## Y2Ni3Al in P63/mmc
r2SCAN results
wavelength (dip in reflectance): 720 nm
reflectance (dip in reflectance): 59 %

## Cl₆InLi₂Tl in R3̄
r2SCAN+rVV10 shifted to the HSE06 gap results
refractive index at long wavelengths: 1.77
electronic permittivity: 3.15
refractive index at 589 nm: 1.81
birefringence at long wavelengths: 0.042
birefringence at 589 nm: 0.048
Abbe number: 30

## F₃InV in C2/m
r2SCAN+U+rVV10 results
volume: 16.6 Å³ per atom

## C₁₄H₂₆MgO₂₀S₂ in P1̄
r2SCAN+rVV10 results
nearest neighbours (H–O): 0.96 Å
nearest neighbours (H–C): 1.08 Å
nearest neighbours (C–O): 1.24 Å
nearest neighbours (C–C): 1.38 Å
nearest neighbours (O–S): 1.46 Å
nearest neighbours (Mg–O): 2.05 Å